* gas-phase reaction As(NMe2)3 + H2O → As(NMe2)2(OH) + HNMe2: transition-state theory on CCSD(T)//PBE0-D3(BJ) (remark: not checked against measurements; the barrier from the reactants' complex may be much higher) log10(k_obs/s⁻¹) under pseudo-first-order conditions, 100 Pa co-reactant, 200 °C -6.6, log10(k_obs/s⁻¹) under pseudo-first-order conditions, 100 Pa co-reactant, 300 °C -5.0, log10(k_obs/s⁻¹) under pseudo-first-order conditions, 100 Pa co-reactant, 400 °C -3.9
* aqueous [AlCl(OH)(H2O)4]⁺, octahedral, singlet: ωB97M-V/SMD//B3LYP-D4 with 12 explicit outer waters total outer-water charge (IAO) 0.41 e
* gaseous Co3(CO)9Se, from the crystal with space group P-1, 2 formula units per primitive cell: r2SCAN on an unrelaxed geometry taken from a crystal energy of the S = 15/2 state relative to the S = 1/2 state 2078 kJ/mol
* the gas-phase dissociative electron attachment e⁻ + CHF2CH2 → CHF2CH + H⁻, parent molecule: 2,2-difluoroethyl radical: ωB97M-V//ωB97X-D3(BJ) (remark: not checked against measurements) thermodynamic energy threshold E_thr at 0 K 3.97 eV
* H-passivated Ge(100)-2×1 surface (one H per dimer atom) relative to amorphous SiO2 with 4.1 OH groups per nm², initial uptake of PH3 with no inhibitor, p_precursor = 10 Pa: transition-state theory on r2SCAN+rVV10 (no better than guessing on published processes) (remark: this method missed its lab check on sticking probabilities; first steps on ideal surfaces, not a film's selectivity; one patch of a glass that a learned potential made; the limits are for a further step that takes 1 s or no time; the slab has a lower form; this approach missed its lab check on selectivity) lower bound of the common logarithm of the H-terminated Ge to SiO2 uptake-rate ratio at T = 400 °C 2.4, lower bound of the common logarithm of the H-terminated Ge to SiO2 uptake-rate ratio at T = 500 °C 0.8, lower bound of the common logarithm of the H-terminated Ge to SiO2 uptake-rate ratio at T = 600 °C 0.7, log10 uptake rate ratio (H-terminated Ge/SiO2, 400 °C, upper bound) 9.7, log10 uptake rate ratio (H-terminated Ge/SiO2, 500 °C, upper bound) 9.2, log10 uptake rate ratio (H-terminated Ge/SiO2, 600 °C, upper bound) 8.3
* Al(CH3)Cl2 adsorbed on Ni(111): detailed balance with unit sticking on RPBE//rev-vdW-DF2 (remark: the same calculation in rev-vdW-DF2 missed its lab check on binding energies; a bond is so stretched that an adsorbate may be little more than its pieces; some starts fell apart, so it may be short-lived) log10 of the rate constant for desorption in s⁻¹ at 200 °C 12.0, log10 of the rate constant for desorption in s⁻¹ at 300 °C 12.8, log10 of the rate constant for desorption in s⁻¹ at 400 °C 13.3
* amorphous InGaZnO4 with a low mass density of 5.24 g cm⁻³, Ga atom (neighbours O at 1.81, 1.85, 1.86 and 1.87 Å; nearest metal Zn at 2.99 Å; 2.36 Å from the defect) at interstitial H (charge +1; as a hydroxyl; nearest metals Ga at 2.4 Å, Zn at 2.4 Å, In at 3.1 Å, Ga at 3.3 Å and Ga at 3.3 Å): HSE06 on r2SCAN geometries (remark: such values missed their lab check; a learned potential made the glass) NQCC C_Q for Ga-71 -15.0 MHz, electric-field-gradient (EFG) asymmetry η 0.77
* H-transfer step from adsorbed CH3NHC to the Ir(111) surface, CH3NHC* → CH2NHC* + H*: rev-vdW-DF2 (remark: not checked against measurements) reaction energy for separately adsorbed reactants and products 0.36 eV